Si–O bond cleavage in SiF₃-OSiH₃ (a cluster model of SiO₂) by HF₂⁻ in aqueous solution, associative attack at 1 molar etchant, with 4 more water molecules included explicitly / PBE0-D3(BJ)/SMD//B3LYP-D4 (remark: this method missed its lab check) / ΔG(separated reactants → product complex) at 25 °C: -35.4 kJ mol⁻¹
Sn–O bond cleavage in Sn(OH)₃-OSn(OH)₃ (a cluster model of SnO₂) by HF₂⁻ in aqueous solution, 4 additional explicit H₂O, etchant at 1 mol L⁻¹, path starting with binding of the new group at the metal center / r2SCAN-D4/SMD//B3LYP-D4 (remark: this method missed its lab check; includes the metal's uptake of water; the metal may hold too few waters; forms with a further bridge, which can be much lower, were left out) / ΔG(separated reactants → product complex) at 25 °C: -154.6 kJ mol⁻¹
the aqueous oxidation of the Ge-H bond of GeH(GeH3)2-H (a cluster model of germanium) by Br2, 3 further explicit waters, etchant at 1 mol/L, one-step oxidation / LC-ωPBE-D3(BJ)/SMD//B3LYP-D4 (remark: this method missed its lab check) / ΔG(separated reactants → product complex) at 25 °C: -211.6 kJ mol⁻¹
aqueous cleavage of the Sn-O bond of Sn(OH)₃-OSi(OH)₃ (a cluster model of a silicate of Sn) by water, model with 3 extra explicit waters, bond hydrolysis in pure water / ωB97M-V/C-PCM//B3LYP-D4 (remark: this method missed its lab check; includes the metal's uptake of water; the metal may hold too few waters; forms with a further bridge, which can be much lower, were left out) / ΔG(separated reactants → product complex) at 25 °C: -30.1 kJ mol⁻¹
the aqueous cleavage of the Ge-O bond of GeF3-OSi(OH)3 (a cluster model of a silicate of Ge) by HF, 3 further explicit waters, etchant at 1 mol/L, associative path / ωB97M-V/SMD//B3LYP-D4 (remark: this method missed its lab check) / ΔG(separated reactants → product complex) at 25 °C: -51.2 kJ mol⁻¹
the aqueous cleavage of the W-O bond of WO2(OH)-OWO2OH (a cluster model of WO3) by OH⁻, 2 further explicit waters, etchant at 1 mol/L, hydrolysis / PBE0-D3(BJ)/SMD//B3LYP-D4 (remark: this method missed its lab check; includes the metal's uptake of water; the metal may hold too few waters; forms with a further bridge, which can be much lower, were left out) / ΔG(separated reactants → product complex) at 25 °C: -93.0 kJ mol⁻¹
cleavage of the Ti-O bond in TiF₃-OSi(OH)₃ (a model cluster for Ti silicate) by aqueous H₃PO₄, 3 additional explicit H₂O, etchant at 1 mol L⁻¹, path starting with binding of the new group at the metal center / PBE0-D3(BJ)/SMD//B3LYP-D4 (remark: this method missed its lab check; includes the metal's uptake of water; the metal may hold too few waters; forms with a further bridge, which can be much lower, were left out) / ΔG(separated reactants → product complex) at 25 °C: -36.6 kJ mol⁻¹
reaction of HF with Si(OH)₃–Ge(SiH₃)₃ (model compound for SiGe) that cleaves the Si–Ge linkage in aqueous solution, associative attack at 1 molar etchant, with 3 more water molecules included explicitly / PBE0-D3(BJ)/SMD//B3LYP-D4 (remark: this method missed its lab check) / ΔG(separated reactants → product complex) at 25 °C: -73.8 kJ mol⁻¹